NiSi (space group #62), Pd replacing Si by r2SCAN => Bader charge on Pd -0.40 e, magnetic moment on the Pd atom 0.0 μ_B, relaxation volume 3.4 Å³, closest Pd-Ni contact 2.49 Å, closest Pd-Si contact 2.50 Å
gaseous AlH(tBu), name: (tert-butyl)hydridoaluminium by r²SCAN-D4//ωB97X-D3(BJ) => ionization energy (adiabatic) 6.53 eV
the aqueous cleavage of the Al-N bond of Al(OH)2(H2O)-NHAl(OH)2(H2O) (a cluster model of AlN) by HF2⁻ with NH4⁺, 3 further explicit waters, etchant at 1 mol/L, its parts already together, a path on which the metal first binds the new group by ωB97M-V/SMD//B3LYP-D4 (remark: this method missed its lab check; includes the metal's uptake of water; the metal may hold too few waters; forms with a further bridge, which can be much lower, were left out) => electronic energy of the reactant complex relative to the isolated reactants -90.3 kJ mol⁻¹, electronic energy change from the isolated reactants to the first TS (aluminum–fluorine bond formation and hydrogen transfer) -63.9 kJ mol⁻¹, electronic energy of intermediate I1 (bond retained, non-aqua ligand newly attached to the metal) measured from the separated-reactant limit -130.4 kJ mol⁻¹, electronic energy of TS2 (Al–F bond formation) relative to separated reactants -101.3 kJ mol⁻¹, electronic energy, with respect to the isolated reactants, of the second intermediate with the bond unbroken and a new group other than H2O bound to the metal centre -161.5 kJ mol⁻¹, electronic energy change from the separated reactants to transition state 3 (Al-N bond dissociation) -109.0 kJ mol⁻¹
incorporated water (one molecule, as H2O or two hydroxyls) in InGaZnO4 glass cooled at 3 K ps⁻¹, at a site beside a void where it rests at charge 0 as two hydroxyls, with O bonded to In at 2.20 Å, In at 2.29 Å, In at 2.44 Å, and O bonded to Ga at 1.91 Å, Zn at 1.98 Å by DD-PBE0 (remark: a learned potential made the glass; not checked against measurements, and a related check on crystals missed; one site in one model) => energy of two hydroxyls relative to the intact molecule -0.52 eV
gaseous SbI3, name: antimony triiodide by ωB97M-V without VV10//ωB97X-D3(BJ) => total dipole moment 1.43 D
amorphous indium zinc oxide with an atomic In:Zn ratio of 2:1, In atom (neighbours O at 2.13, 2.16, 2.18, 2.27, 2.28 and 2.31 Å; nearest metal Zn at 3.08 Å; 5.89 Å from the defect) at an O vacancy (charge +1; the missing O was bonded to 2 In and 1 Zn; nearest metals Zn at 2.0 Å, In at 2.0 Å, In at 2.0 Å, In at 3.6 Å and Zn at 3.6 Å) by HSE06 on r²SCAN geometries (remark: a learned potential made the glass; the structure isn't a minimum in HSE06; it may ionize in a larger cell; this form is never the stable one in HSE06) => s contribution to the local spin moment in the PAW sphere 0.002 electrons, p contribution to the atom's net spin in its projector augmented-wave (PAW) sphere 0.001 electrons, l = 2 spin population in the atom's PAW augmentation sphere 0.001 electrons
amorphous indium zinc oxide with an atomic In:Zn ratio of 1:2, In atom (neighbours O at 2.09, 2.12, 2.13, 2.15 and 2.18 Å; nearest metal Zn at 3.03 Å; 6.41 Å from the defect) at an O vacancy holding one H (charge 0; as H on metal; the missing O was bonded to 1 In and 2 Zn; nearest metals Zn at 1.8 Å, Zn at 2.0 Å, In at 2.1 Å, In at 3.2 Å and Zn at 3.3 Å) by HSE06 on r²SCAN geometries (remark: a learned potential made the glass; it may ionize in a larger cell; this form is never the stable one in HSE06) => s contribution to the local spin moment in the PAW sphere 0.005 electrons, p contribution to the atom's net spin in its projector augmented-wave (PAW) sphere 0.002 electrons, l = 2 spin population in the atom's PAW augmentation sphere 0.001 electrons
diamond-cubic Ge (space group #227), O substitutional, ground-state structure at each charge state q by HSE06 => defect relaxation volume in charge state -1 at EF = E_VBM -11.2 Å³, relaxation volume of the defect with charge -1, electron chemical potential at the CBM -19.4 Å³, lower bound over defect orientations of the formation energy change per unit tensile biaxial strain in the (001) plane, charge -1, Fermi level at VBM -3 meV/%, biaxial strain coefficient of the defect formation energy ((001) plane, tensile positive), highest value over all orientations, charge state -1, Fermi energy at the valence-band edge 202 meV/%, minimum ∂E_form/∂ε over orientations, uniaxial tension along [110] with lateral relaxation, charge state -1, Fermi level at Ev -1 meV/%, formation energy change per unit tensile strain under [110] uniaxial stress, highest value over orientations, q = -1, EF at the valence band maximum 138 meV/%